Calculated properties

Formula  Space group  System  Method  Remark  Result
AlB2P2As  -  (100) film, about 9 Å thick (on the ordered crystal's own axes), with Sb for the outermost As  hybrid DFT (HSE06)  -  density of states within about 0.2 eV of the Fermi level 0.095 states/eV per atom
RbLiTeCl₆  P312  neutral Cu at an interstitial site (Cuᵢ), 27-atom cell  r2SCAN+D4  doubtful: the cell, or its vacuum, may be too small for this result  computed widest gap near the Fermi level 1.005 eV; computed gap between filled and empty levels 0.000 eV
UPd5Al2  Fmmm  neutral N interstitial, 32-atom cell  DFT-PBEsol  -  largest shift of a host atom 0.220 Å
BeCdZnTe₃  P3m1  neutral Te-on-Zn antisite (Te_Zn), 24-atom cell, from the pure elements  PET-OMAD-S (machine-learned potential)  -  formation energy 2.69 eV
MgScAu₂Si₂  Amm2  Ge substituting for Si (Ge_Si), 1 in 8  r2SCAN+SOC  -  density of states within about 0.4 eV of the Fermi level 0.295 states/eV per atom
BaZnAlSi₂(100)  I-4m2  8.9 Å film  r2SCAN+SOC  -  work function 3.41 eV
Zr2GaC  P63/mmc  (11-20) surface, 8.2 Å film  DFT-PBEsol  -  work function 2.97 eV
CaGa₄O₇  C2/c  Pd substituting for Ga (Pd_Ga) (site 1 of 2), 12.5% Pd  DFT (r2SCAN)  -  computed widest gap near the Fermi level 1.300 eV; computed gap between filled and empty levels 1.300 eV
TiNbW₂N₄  Amm2  C substituting for N (C_N) (next to 2 Nb, 1 Ti and 3 W), 1 in 12  r2SCAN+rVV10  -  density of states within about 0.4 eV of the Fermi level 0.178 states/eV per atom
Bi₃Te₂Se  P-3m1  neutral missing Te atom (V_Te) (site 2 of 2), 36-atom cell  B1WC  doubtful  computed widest gap near the Fermi level 0.421 eV; computed gap between filled and empty levels 0.421 eV
ScSbS₃  C2/m  -  rev-vdW-DF2  -  formation energy -1.09 eV per atom
LaCuO₃(010)  Ama2  6.3 Å film  vdW-DF3-opt1  doubtful: it includes the strain energy of another functional's geometry  surface energy 1.15 J/m²
lead zirconium oxide(110)  P2₁/c  8.7 Å film  DFT-PBEsol  -  electron affinity 2.83 eV
IrPdSi2  P21/m  (001) surface, 12.1 Å film  HISS  -  density of states within about 0.2 eV of the Fermi level 0.238 states/eV per atom
TaNbSi(110)  Fmmm  8.8 Å film  DFT-PBEsol  -  work function 4.02 eV
Hf2ZrVS8  P2/m  P substituting for S (next to 2 Hf and 1 V), 1 in 16  PBEsol+DMFT  -  largest lasting moment of a d shell in the paramagnet 1.085 μB; largest instantaneous moment of a d shell 1.936 μB
La₃BiO₃  C2/m  -  r2SCAN+rVV10  -  computed widest gap near the Fermi level 0.822 eV; computed gap between filled and empty levels 0.822 eV
TaRuRhGe(100)  I-4m2  6.0 Å film  HSE12s+SOC  -  computed band gap 0.00 eV
MgAgCl₃(10-10)  P-31m  22.7 Å film  N12  -  electron affinity 3.92 eV
CsLu₂Br₇  Cmmm  -  hybrid DFT (HSE06)  -  electron effective mass 0.79 electron masses
LaCuGa  P31m  neutral missing Ga atom (V_Ga), 27-atom cell, from the pure elements  hybrid DFT (HSE06)  doubtful: it includes the strain energy of another functional's geometry  formation energy 2.10 eV
Rb₂LiAsO₄  Cmc2₁  F substituting for O (F_O) (site 3 of 3), 1 in 24  TM  -  net spin moment of the cell 1 μB; largest spin moment on one atom 0.223 μB
Pd₂CuSn₄(10-11)  R-3m  11.0 Å film  DFT (r2SCAN)  -  work function 4.45 eV
stibnite antimony(III) sulfide  -  Zr substituting for Sb (Zr_Sb) (3-fold site), 1 in 16  r2SCAN+D3(BJ)  -  substitution energy -3.06 eV
KAcSeTe  R3m  (11-20) surface, 7.0 Å film  hybrid DFT (HSE06)  -  electron affinity 2.26 eV
Hf₂ZrCN₂  C2/m  O substituting for N (O_N), 1 in 10  SevenNet-l3i5 (machine-learned potential)  -  substitution energy -1.31 eV
MnRh₄NiGa₂  P4/mmm  Zn substituting for Ni (Zn_Ni), 1 in 4  DFT-PBEsol  -  density of states within about 0.4 eV of the Fermi level 0.734 states/eV per atom; spin polarisation near the Fermi level 11.45 %; net spin moment of the cell 21.64 μB; largest spin moment on one atom 3.465 μB
hafnium orthosilicate  I4₁/amd  Sn substituting for Hf (Sn_Hf), 1 in 6  hybrid DFT (HSE06)  doubtful: it includes the strain energy of another functional's geometry  substitution energy 7.19 eV
Hf4ZrS5Se5  P3m1  P substituting for Se (site 4 of 5), 1 in 15  r2SCAN+rVV10  doubtful  net spin moment of the cell 0.140 μB; largest spin moment on one atom 0.033 μB
Y6C3Se2  C2/m  neutral B interstitial, 33-atom cell, from the pure elements  DFT (r2SCAN)  -  formation energy 1.14 eV
ZrCu₂In  -  (110) surface slab, about 9 Å thick, with Ag for the outermost Cu  DFT-PBEsol  doubtful  density of states within about 0.2 eV of the Fermi level 0.526 states/eV per atom
Rb₂P₂MnS₆(010)  P2₁/c  18.3 Å film  DFT-PBEsol  -  ionization energy 3.95 eV